DFT results

Within r²SCAN, a neutral Al vacancy in ScGa2AlN4 [Cmmm] (32-atom cell) is found to have an average displacement of first-nearest-neighbor atoms away from the defect site of 0.156 Å and a largest atomic shift in the host crystal of 0.200 Å. The neutral Zn vacancy (V(Zn)) in Sr2ZnGeN [No. 2] (supercell size: 30 atoms) was studied in r²SCAN, where its average displacement of first-nearest-neighbor atoms away from the defect site equals -0.199 Å and its largest atomic shift in the host crystal equals 2.201 Å.